{"formula": "aminated monoclinic HfO2(001) with 3.8 bridging NH2 and 3.8 bridging OH per nm²", "case": "band of the Hf-O stretch of O bonded to Hf and Mo (mixed with the skeletal bend at Mo bonded to Cl, N and four O; the lower in wavenumber of 2 such; one mode per cell) at the reacting site after the step N-H* + MoO2Cl2 → N-MoO2Cl* + HCl, 1.1 nm² cell", "xc": "rev-vdW-DF2", "remark": "the product may have lower forms", "mean length of the stretching bonds [Å]": 2.214}
{"formula": "quartz (O2Si)", "sg": "P3221, #154", "case": "defect pair of S substituting for O and Mg substituting for Si, in its lowest form at each charge", "xc": "DD-r2SCAN", "remark": "not checked against measurements", "transition level above valence band (-1/-2) [eV]": 6.17, "pressure coefficient of the transition level's height above the valence band (-1/-2) [meV/GPa]": 61, "pressure coefficient of the transition level's depth below the conduction band (-1/-2) [meV/GPa]": 68}
{"formula": "O–O bond cleavage (O2* → 2 O*) on Ir(111) at a Cp precoverage of 1.9 per nm²", "case": "1.61 nm² cell", "xc": "harmonic transition-state theory on r2SCAN+rVV10//rev-vdW-DF2", "remark": "the same calculation in rev-vdW-DF2 missed its lab check on clean surfaces' barriers; the layer has a lower arrangement that the search missed", "log10 of the backward rate constant in s⁻¹ (300 °C, per site at unit coverages)": -9.7}